Simulation summary

Crystal; Symmetry; Functional; Remark; Result
NaTl-type LiZn; No. 227; PET-OMAD-S (machine-learned potential); without LO-TO splitting; highest zone-center phonon 411 cm-1
PtNiSi4; R-3m; r2SCAN meta-GGA; -; volume 14.6 Å³/atom